DFT results

Within DD-r²SCAN, the magnesium-vacancy pair (Mg_Zr–V_O) in monoclinic O2Zr (lowest-energy configuration for each charge state) (remark: not checked against measurements) is found to have a lowest principal elastic dipole moment at charge 0 (positive sign: defect expands the lattice) of -8.2 eV, a second-largest principal component of the elastic dipole tensor for charge state 0 (positive if the defect expands the lattice) of -1.3 eV and a highest principal component of the elastic dipole tensor, P_max (charge state 0, positive for expansion of the host) of 0.9 eV.

Within PBEsol, interstitial carbon (C_i) in bcc Nb (in the lowest-energy configuration along its migration path) (remark: this method missed its lab check) is found to have a minimum principal component of the elastic dipole tensor (positive = expansive) of 7.5 eV, a second-largest principal component of the elastic dipole tensor (positive if the defect expands the lattice) of 7.5 eV and a largest principal value of the elastic dipole tensor (positive for lattice expansion) of 15.7 eV.

Within HSE06, manganese on the boron site (Mn_B) in cubic BN (lowest-energy configuration for each charge state) (remark: the spin is unsure; not checked against measurements) is found to have a lowest principal elastic dipole moment at charge 0 (positive sign: defect expands the lattice) of 19.4 eV, a second-largest principal component of the elastic dipole tensor for charge state 0 (positive if the defect expands the lattice) of 29.1 eV and a highest principal component of the elastic dipole tensor, P_max (charge state 0, positive for expansion of the host) of 29.1 eV.

Within r2SCAN, interstitial nitrogen (N_i) in B3 AlAs (in the lowest-energy configuration along its migration path) (remark: not checked against measurements) is found to have a lowest eigenvalue of the elastic dipole tensor in charge state -1, with the Fermi level at the VBM (positive for lattice expansion) of 1.0 eV, a P_2 (principal elastic dipole components ordered P_1 ≤ P_2 ≤ P_3, positive = expansive), q = -1, E_F = E_VBM of 3.9 eV and a P_max(q = -1, E_F = E_VBM), largest eigenvalue of the elastic dipole tensor (positive = expansion) of 8.5 eV.

Ni on Ga's site in β-Ga2O3 (C2/m) (in its lowest form at each charge) was studied in HSE06 (remark: not checked against measurements), where its lowest eigenvalue of the elastic dipole tensor in charge state +1, with the Fermi level at the VBM (positive for lattice expansion) equals -6.6 eV, its P_2 (principal elastic dipole components ordered P_1 ≤ P_2 ≤ P_3, positive = expansive), q = +1, E_F = E_VBM equals -6.0 eV and its P_max(q = +1, E_F = E_VBM), largest eigenvalue of the elastic dipole tensor (positive = expansion) equals -5.1 eV.

Within PBEsol, fluorine on the nitrogen site (F_N) in WC-type NTa (remark: not checked against measurements) is found to have a minimum principal component of the elastic dipole tensor (positive = expansive) of 4.7 eV, a second-largest principal component of the elastic dipole tensor (positive if the defect expands the lattice) of 4.7 eV and a largest principal value of the elastic dipole tensor (positive for lattice expansion) of 13.1 eV.

Within r2SCAN, titanium on the lanthanum site (Ti_La) in hexagonal La2O3 (P-3m1, No. 164) (lowest-energy configuration for each charge state) (remark: the supercell may bias an open shell's anisotropy; not checked against measurements) is found to have a lowest principal elastic dipole moment at charge 0 (positive sign: defect expands the lattice) of -7.7 eV, a second-largest principal component of the elastic dipole tensor for charge state 0 (positive if the defect expands the lattice) of -7.0 eV and a highest principal component of the elastic dipole tensor, P_max (charge state 0, positive for expansion of the host) of -0.4 eV.

Within r2SCAN, interstitial As in HfO2 (Pca21) (in the lowest form on its migration path) (remark: a rival form or path lies close; not checked against measurements) is found to have a lowest eigenvalue of the elastic dipole tensor in charge state -1, with the Fermi level at the VBM (positive for lattice expansion) of 21.0 eV, a P_2 (principal elastic dipole components ordered P_1 ≤ P_2 ≤ P_3, positive = expansive), q = -1, E_F = E_VBM of 34.6 eV and a P_max(q = -1, E_F = E_VBM), largest eigenvalue of the elastic dipole tensor (positive = expansion) of 39.7 eV.